1. the first intermediate in the aqueous cleavage of the Si-O bond of SiF3-OSi(OH)3 (a cluster model of SiO2) by HF2⁻, 1 further explicit water, etchant at 1 mol/L, associative path; at this point: adduct: ωB97M-V/SMD//B3LYP-D4 Si-O Wiberg bond order (bond to the leaving group) 0.68, intrinsic atomic orbital (IAO) charge on the Si center 2.06 e, q_IAO(leaving O) -1.03 e
2. TS2 for cleavage of the Si–O bond of the SiO2 model cluster Si(OH)3-OSi(OH)3 by H3PO4 in water, 2 further explicit waters, etchant at 1 mol/L, associative path; at this point: H transfer: ωB97M-V/SMD//B3LYP-D4 Si-O Wiberg bond order (bond to the leaving group) 0.44, intrinsic atomic orbital (IAO) charge on the Si center 1.87 e, q_IAO(leaving O) -0.92 e
3. second intermediate in the aqueous cleavage of the Si-O bond of Si(OH)2-O in the ring Si(OH)2O(SiH2O)4 (a cluster model of SiO2) by two HF, 3 further explicit waters, etchant at 1 mol/L, its parts already together, associative path; at this point: adduct: ωB97M-V/SMD//B3LYP-D4 Si-O Wiberg bond order (bond to the leaving group) 0.41, intrinsic atomic orbital (IAO) charge on the Si center 1.92 e, q_IAO(leaving O) -0.87 e, Si–F Wiberg index for the newly created bond 0.52
4. transition state 3 for the F⁻-mediated scission of the Si–O bond in SiF3–OSiH3 (model cluster for SiO2) in water, 1 further explicit water, etchant at 1 mol/L, associative path; at this point: H transfer: ωB97M-V/SMD//B3LYP-D4 Si-O Wiberg bond order (bond to the leaving group) 0.36, intrinsic atomic orbital (IAO) charge on the Si center 2.00 e, q_IAO(leaving O) -0.93 e
5. the fourth transition state in the aqueous cleavage of the Si-O bond of SiF3-OSiH3 (a cluster model of SiO2) by NH2OH (by its O), 3 further explicit waters, etchant at 1 mol/L, associative path; at this point: 2 H transfers: ωB97M-V/SMD//B3LYP-D4 Si-O Wiberg bond order (bond to the leaving group) 0.52, intrinsic atomic orbital (IAO) charge on the Si center 1.91 e, q_IAO(leaving O) -0.98 e
6. third intermediate along the aqueous HF2⁻ etching pathway of SiO2, modeled as Si-O bond cleavage in the SiF3-OSi(OH)3 cluster, 4 further explicit waters, etchant at 1 mol/L, associative path; at this point: adduct: ωB97M-V/SMD//B3LYP-D4 Si-O Wiberg bond order (bond to the leaving group) 0.37, intrinsic atomic orbital (IAO) charge on the Si center 2.01 e, q_IAO(leaving O) -0.86 e
7. 3rd TS of Si-O scission in SiO2 wet etching (etchant HF, water solvent, cluster model Si(OH)2F-OSi(OH)3), 4 further explicit waters, etchant at 1 mol/L, associative path; at this point: Si-O breaks: ωB97M-V/SMD//B3LYP-D4 Si-O Wiberg bond order (bond to the leaving group) 0.22, intrinsic atomic orbital (IAO) charge on the Si center 2.01 e, q_IAO(leaving O) -0.88 e
8. first intermediate in the aqueous cleavage of the Si-O bond of SiF3-OSn(OH)3 (a cluster model of a silicate of Sn) by water, 3 further explicit waters, in pure water, associative path; at this point: adduct: ωB97M-V/SMD//B3LYP-D4 Si-O Wiberg bond order (bond to the leaving group) 0.82, intrinsic atomic orbital (IAO) charge on the Si center 2.01 e, q_IAO(leaving O) -1.06 e
9. second transition state in the aqueous cleavage of the Si-O bond of Si(OSi(OH)3)2(OH)-OSi(OH)3 (a cluster model of SiO2) by H3PO4, 3 further explicit waters, etchant at 1 mol/L, associative path; at this point: H transfer: ωB97M-V/SMD//B3LYP-D4 Si-O Wiberg bond order (bond to the leaving group) 0.44, intrinsic atomic orbital (IAO) charge on the Si center 1.89 e, q_IAO(leaving O) -0.92 e
10. the second transition state in the aqueous cleavage of the Si-O bond of Si(OSiH3)2(O⁻)-OSiH3 (a cluster model of SiO2 in an alkali) by water, 3 further explicit waters, in pure water, associative path; at this point: Si-O breaks: ωB97M-V/SMD//B3LYP-D4 Si-O Wiberg bond order (bond to the leaving group) 0.22, intrinsic atomic orbital (IAO) charge on the Si center 1.88 e, q_IAO(leaving O) -1.02 e
11. the second transition state in the aqueous cleavage of the Si-O bond of Si(C6H5)(OH)2-OSiH3 (a cluster model of a low-k film or a silane's monolayer) by water (helped by H3PO4), 3 further explicit waters, etchant at 1 mol/L, associative path; at this point: 2 H transfers: ωB97M-V/SMD//B3LYP-D4 Si-O Wiberg bond order (bond to the leaving group) 0.48, intrinsic atomic orbital (IAO) charge on the Si center 1.75 e, q_IAO(leaving O) -0.99 e
12. the first transition state in the aqueous cleavage of the Si-O bond of Si(OH)2-O in the ring Si(OH)2O(SiH2O)2 (a cluster model of strained SiO2) by H3PO4 with H3O⁺, 3 further explicit waters, etchant at 1 mol/L, its parts already together, associative path; at this point: Si-O forms: ωB97M-V/SMD//B3LYP-D4 Si-O Wiberg bond order (bond to the leaving group) 0.63, intrinsic atomic orbital (IAO) charge on the Si center 1.89 e, q_IAO(leaving O) -1.03 e, Wiberg bond index (WBI) for the incipient Si–O bond 0.27